initially bare CoSi2(111), ending in a Si-Co-Si trilayer, after adsorbing 16.4 F per nm², 1.10 nm² supercell by r2SCAN+rVV10 (remark: a rebuilt layer, which a real surface needn't reach; from a provisional projection; r2SCAN+rVV10's magnetism here may be an artefact) → mean pre-modification ICOHP of the unbroken back bonds to Co for a lifted surface Si atom that binds 3 added F -2.43 eV, ICOHP on the modified surface averaged over the intact backbonds to Co neighbors of a raised surface Si bearing 3 added F -3.14 eV